Calculated properties

[r2SCAN meta-GGA] BaTeBr (Immm): heat of formation = -2.04 eV per atom
[r2SCAN+rVV10] Ca3GaO (Pm-3m), +1.6% biaxial strain in the (001) plane: density of states within about 0.2 eV of the Fermi energy = 0.636 states/eV per atom
[r2SCAN meta-GGA] yttrium copper sulfide (YCuS2) (#10): length of lattice vector a = 6.159 Å, lattice parameter b = 3.905 Å, c-axis length = 6.793 Å, ρ_calc = 4.402 g/cc, ⟨dNN⟩ = 2.423 Å, conventional-cell β = 90.41 °
[HSEsol] BaZnGa intermetallic (#194), on the lattice of SrZnGa (remark: doubtful: it relaxed to a cell whose proportions differ from the given one's by over 8%): computed VBM–CBM gap = 0.00 eV